DFT results

r²SCAN run on YGa3O6 [P2/c, no. 13] finished: volume = 11.2 Å³/atom